First-principles data

Calculations on a Ga atom (bonded to 4 O; 2.88 Å from the defect) at an O vacancy with one H 2.5 Å away (charge -1; as H on metal; the missing O was bonded to 2 In, 1 Ga and 1 Zn; the metals nearest to the vacant site are In at 1.8 Å, In at 1.9 Å, Ga at 2.3 Å, Zn at 2.5 Å and Zn at 3.7 Å) in a-In–Ga–Zn–O with cation ratio In:Ga:Zn = 1:3:2 with r2SCAN (remark: such values missed their lab check; a learned potential made the glass; metals trap two of the electrons, and in HSE06 such forms are almost never as stable as charge +1) yield a C_Q(⁷¹Ga) of 11.1 MHz and a η (EFG) of 0.28. Calculations on vacancy-mediated Fe diffusion in OsAl [Pm-3m] (substitutional on the Os site, paired with V_Os) with RPBE on r2SCAN geometries (remark: not checked against measurements; an upper bound; activation energies built on it missed their lab check) yield a 3D migration barrier of 2.67 eV and a highest transition-state energy among the impurity hops, referenced to the ground-state impurity–vacancy complex of 2.05 eV. Calculations on a bilayer of H-WSTe (Te-W-S from the bottom) on H-WSTe (S-W-Te from the bottom) in AbA CbC stacking (bottom-up stacking notation, uppercase anions) with optB86b-vdW (remark: not checked against measurements) yield an interlayer shear mode frequency in the rigid-layer approximation of 4.8 1/cm and an ω_LBM (rigid layers) of 22.4 1/cm. Calculations on a Ta atom (in H7N3Ta; bonded to 3 N, and to 2 N of the surface) of the adsorbed product of the step N-H* + N-Ta(NH2)4* → (N)2Ta(NH2)3* + NH3 (earlier: TaCl5 binds at N-H and loses Cl as HCl, then NH3 replaces the grafted group's Cl with NH2, releasing HCl (four times)) on AlN(10-10) with 1 ML of NH2 on Al and 1 ML of H on N (1 ML = one per top-layer atom of that element) (coverage 1.08 × 10¹⁴ cm⁻²) with r2SCAN ΔSCF on r2SCAN+rVV10 geometries (remark: not checked against measurements; one NH2 had gained or lost an atom beforehand, which the equation doesn't show; the product may have lower forms; less sure for a transition metal in a compound) yield a Ta 4f7/2 chemical shift referenced to the tantalum atom bonded to 5 Cl in the free TaCl5 molecule of -5.43 eV, a Ta 4f7/2 binding-energy shift excluding final-state relaxation, relative to Ta coordinated to 5 Cl in gaseous TaCl5 of -4.56 eV and a Ta 4f7/2 BE shift due to final-state effects, referenced to Ta with 5 bonded Cl neighbors in TaCl5 vapor of -0.87 eV. With LAK on r2SCAN geometries, we obtain for an H atom (neighbours Zn at 1.68 Å (which has 3 O), Zn at 1.70 Å (3 O); nearest O at 2.52 and 2.62 Å) at an O vacancy with one H 3.4 Å away (charge 0; as H on metal; the missing O was bonded to 1 Ga and 3 Zn; the metals nearest to the vacant site are Ga at 1.6 Å, Zn at 1.9 Å, Zn at 2.4 Å, Zn at 2.5 Å and Zn at 3.3 Å) in amorphous ternary oxide containing gallium and zinc in a mole ratio of 1 to 5 (remark: not checked against measurements; a learned potential made the glass; the structure isn't a minimum in HSE06; this form is never the stable one in HSE06) a ¹H isotropic hyperfine parameter a of 3.6 MHz, a ¹H hyperfine coupling tensor principal component (smallest in magnitude) of 2.5 MHz, a ¹H hyperfine coupling tensor principal component (intermediate in magnitude) of 2.8 MHz and a principal value of A(¹H) with the largest magnitude of 5.5 MHz. With RPBE//r2SCAN+rVV10, we obtain for the reaction Zr(CF3COO)* + F* + CF3COOH(g) → Zr(CF3COO)2* + HF(g) at the added Zr atom (originally bonded to 6 F) on β-ZrF4(100) plus one ZrF4 formula unit (1.54 nm² surface cell) (remark: not checked against measurements) a reaction energy of ligand uptake of 0.72 eV. Calculations on the band of the antisymmetric deformation of CH3 bonded to Mo and Si (mixed with the umbrella of CH3 bonded to Mo and Si; the lower in wavenumber of 2 such; one mode per cell) at the reacting site after the step SiMe3(NMe2) → SiMe3* + NMe2* on bare Mo(110) (1.1 nm² cell) with r2SCAN+rVV10 (remark: the product may have lower forms) yield a relative contribution of the named vibration to the band of 67 %. Calculations on an In atom (bonded to 5 O; 3.76 Å from the defect) at an O vacancy with one H 2.1 Å away (charge -1; as H on metal; the missing O was bonded to 2 Ga and 1 Zn; the metals nearest to the vacant site are Ga at 1.6 Å, Zn at 1.9 Å, Ga at 1.9 Å, Ga at 2.7 Å and Zn at 3.4 Å) in a-In–Ga–Zn–O with cation ratio In:Ga:Zn = 2:1:1 with LAK on r2SCAN geometries (remark: such values missed their lab check, which had only other elements; a learned potential made the glass; it may ionize in a larger cell; metals trap two of the electrons, and in HSE06 such forms are almost never as stable as charge +1) yield a ¹¹⁵In quadrupolar coupling constant C_Q of 348 MHz. With PBE0-D3(BJ)//ωB97X-D3(BJ), we obtain for gaseous PH2(NiPr2) (name: (diisopropylamino)phosphine) (remark: not checked against measurements) a vertical IP of 7.95 eV. With rev-vdW-DF2, we obtain for Al adatom on a freestanding GaTe monolayer a favored charge state with the Fermi energy at the gap centre of 1 e. With rev-vdW-DF2, we obtain for the reaction Al(CH3)F* → Al(CH3)* + F* on Al/Ru-terminated RuAl(110) (remark: this method missed its lab check; the top lies below the separated reactants or products) a forward barrier E_a,fwd, referenced to the adsorbed reactant of 0.46 eV. With harmonic transition-state theory on RPBE//rev-vdW-DF2, we obtain for the reaction Ru(chd)* + O* → Ru(cyclo[CH2CHCHCHCHCH])* + OH* on Ru(10-15) (chd: 1,3-cyclohexadiene) (remark: an adsorbate's ring lies on the surface, and has nearly left its metal; the barrier may be far too high, as the path may not begin at the reactant's lowest pose) a log10 of the backward rate constant in site⁻¹ s⁻¹ at 300 °C and unit coverages of -0.9. Calculations on a surface Hf atom (bonded to 6 O, and to F of the adsorbate; 1.0 Å below the adsorbate-free surface's top heavy atom) beside reacted SiF4 (split into F3Si (on Hf and O) and F (on Hf)) on bare m-HfO2(001) surface (coverage 0.95 × 10¹⁴ cm⁻²) with r2SCAN on r2SCAN+rVV10 geometries (remark: the surface is metastable, as it has a lower form; other products may be lower) yield a ground-state QTAIM charge of Hf of 2.65 e and a Bader charge on Hf in the core-hole state, including the charge of the hole of 2.78 e. With LC-ωPBE-D3(BJ)/SMD//B3LYP-D4, we obtain for the aqueous cleavage of the Ge-Ge bond of Ge(OGeH3)(GeH3)2-GeH3 (a cluster model of germanium under its native oxide) by water (3 further explicit waters, in pure water, associative path) (remark: this method missed its lab check; the change with temperature is unreliable; ωB97M-V's barriers for Ge and SiGe are far above those from measured etch rates) a log10 of the reaction rate per bond in 1/s from the Eyring equation for pure water at 80 °C of -11.7 and a log10 of the reaction rate per bond in 1/s from the Eyring equation for pure water at 160 °C of -8.8. Calculations on CH3C(CH2)(CH3)N adsorbed on the Si-terminated TaSi2(10-12) surface precovered with 15.7 Si atoms/nm² (surface cell area 1.53 nm²) with rev-vdW-DF2 (remark: the layer rearranges into a lower form than its reference; the layer has a lower arrangement that the search missed; the layer is metastable) yield a shortest interfacial C–Si bond, adsorbate C to surface Si of 1.93 Å, a shortest interfacial N–Si bond, adsorbate N to surface Si of 1.74 Å, a longest intra-adsorbate C-C bond length of 1.57 Å and a C–N bond distance in the adsorbate of 1.49 Å. With RPBE, we obtain for MoCo2B4 [Immm] (remark: not checked against measurements) an areal ballistic conductance for transport normal to the (111) plane of 0.556 ×10¹⁵ S/m² and a ⟨G/A⟩ in the ballistic limit, averaged over all plane normals of 0.503 ×10¹⁵ S/m².